Computed values

Task: estimate the r²SCAN+rVV10 on r²SCAN geometries result for a single Mo interstitial in amorphous sp² BN (averaged over the lowest-energy site in each cell) (remark: not checked against measurements; the glass is a bond-switching model; the guest binds to a flaw of the glass in some cells; inside a band).
Answer: transition level above valence band (+3/+2) -1.15 eV

Task: estimate the PBE0-D3(BJ) on r²SCAN+rVV10 geometries result for the reaction Si-O + HCl → Si-Cl + H-O of one molecule with one Si-O bond in amorphous-phase Si4O5N2 (scission of a representative 1.62 Å bond, with 3 O and 1 N around the attacked silicon and 2 Si subtending 124° at the leaving oxygen) (remark: barely checked against measurements; a learned potential made the glass; probably about 0.2 eV too low, to judge by coupled cluster on molecules; the attacked bond doesn't fully break).
Answer: transition-state energy (relative to the free gas and the empty glass) 1.69 eV and activation barrier (from the molecule's lowest state beside the bond) 1.80 eV

Q: What does LAK on r²SCAN geometries give for a Ga atom (bonded to 4 O at 1.83 to 1.92 Å) in amorphous In-Ga mixed oxide with a molar In-to-Ga ratio of 1:5 (quenched structure 7, no defects) (remark: such values missed their lab check; a learned potential made the glass)?
A: The quadrupole coupling C_Q of ⁷¹Ga is 20.0 MHz.

Task: estimate the r²SCAN result for GaAlAs2 (space group P-4m2) with 12.5% of the Ga atoms replaced by Zn (1.4×10²¹ cm⁻³) (atomically ordered alloy, neutral dopants on a regular lattice, r2SCAN cell of the dopant-free crystal, SOC off) (remark: not checked against measurements).
Answer: energy of the conduction valley at Γ relative to the band edge (undoped host) 0.074 eV, change on doping in the energy of the conduction valley at Γ relative to the band edge -0.004 eV, energy of the conduction valley at 0.94 of the way from Γ to M relative to the band edge (undoped host) 0.303 eV and change on doping in the energy of the conduction valley at 0.94 of the way from Γ to M relative to the band edge -0.048 eV

Task: estimate the RPBE//rev-vdW-DF2 result for the reaction iPr-dad* → CH3CH(CH3)NCHCNCH(CH3)CH3* + H* on Co/Si-terminated CoSi2(110) (iPr-dad: 1,4-diisopropyl-1,4-diazabutadiene).
Answer: activation barrier from the adsorbed reactant 0.58 eV and energy of the transition state relative to the gas-phase reactant 0.23 eV

Task: estimate the r²SCAN+rVV10 result for one Ta atom on free-standing monolayer 1H-MoS2 with one S vacancy in the upper face, at 4% biaxial tension (remark: this method missed its lab check).
Answer: binding energy (at its deepest site, against the free atom, positive if bound) 6.91 eV, energy relative to the free atom (at the transition state for passing through) -4.66 eV, energy relative to bulk Ta (at its deepest site) 1.40 eV, energy relative to bulk Ta (at the transition state for passing through) 3.64 eV, energy relative to an adatom on the pristine sheet (at its deepest site) -3.22 eV and energy relative to an adatom on the pristine sheet (at the transition state for passing through) -0.97 eV

Q: What does HSE give for a nearest-neighbor Be_Al–Sc_Al pair in wurtzite AlN (charge +1, spin 1, about C1 symmetry, nucleus: N with 1 Be at 1.71 Å, 2 Al at 1.94 to 1.97 Å and 1 Sc at 2.14 Å, 3.23 Å from the atom with the most spin)?
A: The isotropic ¹⁴N hyperfine coupling a is 12.6 MHz, the axial ¹⁴N hyperfine coupling b (A∥ = a + 2b) is 15.7 MHz, the quadrupole coupling eQVzz/h of ¹⁴N is 4.80 MHz, the field-gradient asymmetry η is 0.06, the net spin on the atom (in its Voronoi cell) is 0.686 electrons and the net s spin on the atom (in its PAW sphere) is 0.018 electrons.

Q: What does LDA + Kubo-Greenwood on PBEsol geometries give for a random distribution of Re on the Al sublattice of Al [#225] (defect-to-lattice-site ratio 12.0:100, frozen ions, orientationally averaged)?
A: The residual resistivity is 92.2 μΩ cm and the residual resistivity per defect concentration is 7.7 μΩ cm per % of sites.

Task: estimate the HSE result for Au on Si's site next to interstitial Mn in diamond cubic Si [Fd-3m] (charge 0, spin 2, about Cs symmetry, nucleus: Si with 4 Si at 2.35 to 2.42 Å and 1 Mn at 2.77 Å, 2.77 Å from the atom with the most spin) (remark: sensitive to the k-mesh).
Answer: net spin on the atom (in its Voronoi cell) 0.025 electrons, net s spin on the atom (in its PAW sphere) 0.002 electrons, net p spin on the atom (in its PAW sphere) 0.006 electrons and net d spin on the atom (in its PAW sphere) 0.002 electrons

Q: What does HSE06 on r²SCAN geometries give for an O atom (bonded to 2 Ga and 1 Zn; 2.91 Å from the defect) at an O vacancy with one H 3.5 Å away (charge -1; as H on metal; the missing O was bonded to 1 In, 1 Ga and 1 Zn; the metals nearest to the vacant site are Zn at 1.7 Å, In at 1.9 Å, In at 2.4 Å, Zn at 3.3 Å and In at 3.4 Å) in amorphous mixed oxide of indium, gallium and zinc in the atomic proportions 2:1:2 (remark: such values missed their lab check; a learned potential made the glass; it may ionize in a larger cell; metals trap two of the electrons, and in HSE06 such forms are almost never as stable as charge +1)?
A: The quadrupole coupling C_Q of ¹⁷O is 4.83 MHz.

Q: What does HISS give for interstitial N2 in amorphous Ga-Zn-O (Ga:Zn = 1:2) (n-type limit with EF at the CBM, vs. N2 gas) (remark: a learned potential made the glass; not checked against measurements; without dispersion)?
A: The standard deviation over sites beside voids of the formation energy (charge 0) is 0.29 eV.

Q: What does r²SCAN give for N on Ge's site next to interstitial O in diamond-cubic Ge [Fd-3m] (at the measured lattice, charge +1, Cs symmetry, local vibrational mode: the 5th highest of 5)?
A: The share of the mode's kinetic energy (on the defect's N) is 0.84, the share of the mode's kinetic energy (on a Ge 1.75 Å from the defect's O) is 0.05, the share of the mode's kinetic energy (on a Ge 2.05 Å from the defect's N) is 0.04 and the angle of the motion from a ⟨110⟩ direction (for the defect's N) is 0 degrees.

Task: estimate the LAK on r²SCAN geometries result for heavily Mg-doped InAlP2 (P-4m2) with 6.25% substitution on the In sublattice (6.8×10²⁰ cm⁻³) (atomically ordered alloy, neutral dopants on a regular lattice, r2SCAN cell of the dopant-free crystal, SOC off) (remark: the same calculation in HSE06 missed its lab check).
Answer: optical effective mass of the holes 0.735 m_e and unscreened plasma energy 1.13 eV

Task: estimate the r²SCAN+rVV10 result for the etch step *AsH2 + *AsH → *As + AsH3(g) (AsH3 forming from AsH2 and a neighbouring AsH; once the site has reacted with 3 HCl) on pristine In0.5Ga0.5As(110) (in-plane cell area of 1.46 nm²) (remark: the alloy is an ordered stand-in; the saddle covers only a later part of the step; charges from the smooth valence density).
Answer: Bader charge of the reacting Ga atom at the transition state 0.71 e, Bader charge of the reacting In atom at the transition state 0.88 e and Bader charge of the reacting H atom at the transition state 0.01 e

Task: estimate the HISS + one-dimensional multiphonon theory with HSE06 coupling result for Al on Si's site next to a vacancy of O in alpha-quartz SiO2 [P3221] (net spin 1 μB at charge 0 and 0 μB at charge -1) (remark: one charge is never the lowest (negative U); from an extrapolated curve; other routes probably dominate; depends on where the coupling is taken; such values missed their lab check badly, and real capture can be far faster).
Answer: direct multiphonon capture cross-section at 300 K (hole capture at charge -1) 4.5e-21 cm²

Task: estimate the TASK on r²SCAN geometries result for substitutional Si_(1−x)Zn_x (Fd-3m, x = 3.12%, [Zn] = 1.5×10²¹ cm⁻³) (periodically doped with neutral impurities, r2SCAN cell parameters from before doping, excluding SOC) (remark: the same calculation in HSE06 missed its lab check; the band is ill-defined at some k-points; the mass is rough, as the band is strongly mixed).
Answer: optical effective mass of the holes 0.427 m_e and unscreened plasma energy 3.16 eV

Task: estimate the PBEsol on r²SCAN geometries result for Os impurity in TiC [#225] (Δμi ≤ 0 and vacancy E_f ≥ 0 as the only bounds on the rich limits, no limits from other compounds) (remark: not checked against measurements).
Answer: equilibrium activation energy of diffusion as an interstitial, from its most stable site (Ti-rich) 8.39 eV and equilibrium activation energy of diffusion as an interstitial, from its most stable site (C-rich) 9.06 eV

Task: estimate the PBE0-D3(BJ)/SMD//B3LYP-D4 result for the aqueous reaction SiF3(SiF3) + H2O2 → SiF3(OSiF3) + H2O (undissociated molecules at 1 mol/L in pure water, no explicit solvent) (remark: checked against only a few measurements).
Answer: Gibbs energy of reaction at 25 °C -561.0 kJ/mol

Task: estimate the r²SCAN with HSE06 band edges result for the Ar_i defect in ceria (CeO2) (dopant-favourable growth limit, μ_Ar − μ_Ar(elemental) = 0 eV) (remark: a lower state may be missing; the guest may have taken a host atom's site; not checked against measurements).
Answer: formation energy with Fermi level at valence band top (charge +2) 4.62 eV

Task: estimate the HSE06-D3(BJ)//r²SCAN+rVV10 result for the reaction Sn* + 4 F* + CH3SH(g) → Sn vacancy + SnF3(SCH3)(g) + HF(g) at a top Sn atom (originally bonded to 6 F) on SnF4 (001) surface (cell area 1.65 nm²) (remark: r2SCAN+rVV10 missed its lab check on which materials etch).
Answer: overall reaction energy per atom removed 3.59 eV

Task: estimate the B3LYP-D4/C-PCM result for the second transition state in the aqueous cleavage of the Si-N bond of SiF3-N(SiH3)2 (a cluster model of silicon nitride) by H3PO4 (2 further explicit waters, etchant at 1 mol/L, associative path; at this point: H transfer).
Answer: Si-N distance (bond to the leaving group) 1.729 Å and magnitude of the imaginary frequency 492 cm-1

Q: What does r²SCAN give for a nearest-neighbor F_O–Ti_Hf pair in zircon-type HfSiO4 (charge +1, atom: Hf with 7 O at 2.04 to 2.33 Å and 1 F at 2.22 Å, 2.2 Å from the defect)?
A: The Bader charge of Hf (ground state) is 2.74 e and the change in the Bader charge of Hf (from the perfect crystal) is 0.00 e.

Q: What does r²SCAN+rVV10 give for Hf0.5Zr0.5O2 in the tetragonal P42/nmc phase with 3.12% yttrium and 3.12% phosphorus substitution on the cation sublattice (zero external stress, random alloy modelled by one Hf15Zr15YPO64 SQS)?
A: The mean Born effective charge of Y is 3.97 e, the mean Born effective charge of Hf is 5.32 e, the mean Born effective charge of Zr is 5.37 e, the mean Born effective charge of P is 4.08 e and the mean Born effective charge of O is -2.63 e.

Task: estimate the r²SCAN result for the 11 O atoms (those within 4 Å of the defect) at an O vacancy (charge 0; the missing O was bonded to 2 In and 2 Ga; nearest metals Ga at 1.5 Å, Ga at 1.7 Å, In at 2.5 Å, In at 2.7 Å and In at 3.6 Å) in amorphous In-Ga mixed oxide with a molar In-to-Ga ratio of 3:1 (remark: not checked against measurements; a learned potential made the glass).
Answer: mean initial-state O 1s binding-energy shift (relative to the same atoms without the defect) -0.05 eV

Q: What does optB88-vdW on rev-vdW-DF2 geometries give for an ordered monolayer of the thiol C18H38S (R-SH → RS* + ½ H2, R = octadecyl) on bare (110)-oriented tungsten surface (remark: this kind of calculation missed its lab check)?
A: The packing density with the lowest energy per molecule (out of 3.54, 4.04 and 4.72) is 4.72 molecules/nm².

Q: What does binary-encounter-Bethe (BEB) theory on G0W0 levels//ωB97X-D3(BJ) give for gaseous AlH(NCO) (name: hydrido(isocyanato)aluminium) (remark: not checked against measurements)?
A: The electron-impact ionization rate coefficient (Maxwellian electrons, kT = 2 eV) is 3.2e-16 m³/s, the electron-impact ionization rate coefficient (Maxwellian electrons, kT = 3 eV) is 2.2e-15 m³/s, the electron-impact ionization rate coefficient (Maxwellian electrons, kT = 5 eV) is 1.3e-14 m³/s and the electron-impact ionization rate coefficient (Maxwellian electrons, kT = 10 eV) is 6.1e-14 m³/s.

Q: What does LAK on r²SCAN geometries give for an O atom (bonded to 1 In and 3 Zn; 2.57 Å from the defect) at two interstitial H from a split H2 (charge 0; as one H on metal and a hydroxyl; the metals nearest to either H are Zn at 1.7 Å, Zn at 1.8 Å, Zn at 2.2 Å, In at 2.6 Å and In at 2.8 Å) in amorphous mixed oxide of indium, gallium and zinc in the atomic proportions 2:1:3 (remark: such values missed their lab check; a learned potential made the glass)?
A: The quadrupole coupling C_Q of ¹⁷O is -2.00 MHz.

Task: estimate the ωB97M-V/SMD//B3LYP-D4 result for the aqueous cleavage of the Si-As bond of SiF3-AsH2 (a cluster model of arsenic-doped silicon) by water (microsolvated by 3 additional waters, in pure water, associative channel) (remark: this method missed its lab check).
Answer: electronic energy of the product complex relative to the separated reactants -101.7 kJ/mol

Q: What does PBEsol ΔSCF on r²SCAN geometries give for a nearest-neighbor Hf_Al–V_Al pair in rhombohedral LaAlO3 [#167] (charge -2, atom: O with 1 Al at 1.80 Å and 4 La at 2.38 to 2.73 Å, 2.1 Å from the defect) (remark: such values missed their lab check)?
A: The core-level O 1s binding-energy shift (relative to the perfect crystal) is -1.06 eV.

Task: estimate the r²SCAN result for a substrate-free layer, 0.91 nm thick, parallel to the (112) plane of Al3Ti [#139] (Al3Ti-type (D0₂₂), slab of 4 atomic layers) (remark: magnetic here, unlike the bulk, perhaps spuriously; functionals differ widely on its moments).
Answer: largest atomic magnetic moment 0.51 μB, lowest atomic magnetic moment (negative if opposed to the largest) -0.12 μB and net sum of the atomic magnetic moments (per 16-atom cell) 0.78 μB

Task: estimate the r²SCAN+rVV10 on rescaled rev-vdW-DF2 geometries result for F diffusion into the Si-terminated (112) surface of tetragonal MoSi2 (4.8 F/nm² adlayer (4/cell), weakest-bound atom, subsurface ≤ 2.15 Å deep → 2.15–4.3 Å deep, most stable site of each range, rest on the surface) (remark: not checked against measurements; a host atom moved far off its site; not the effective barrier, as the route passes a lower minimum that would trap the atom).
Answer: energy of the saddle point relative to the starting site (without zero-point energy) 3.33 eV

Q: What does transition-state theory on r²SCAN+rVV10 give for a single Cr adatom on Re(0001) (remark: this method missed its lab check on barriers; functionals disagree on its spin; only a scale, as the barrier is under 3 kT)?
A: The rate per path of hopping in the easiest direction (100 °C) is 9.8e+10 s⁻¹, the rate per path of hopping in the easiest direction (250 °C) is 2.3e+11 s⁻¹ and the rate per path of hopping in the easiest direction (400 °C) is 3.6e+11 s⁻¹.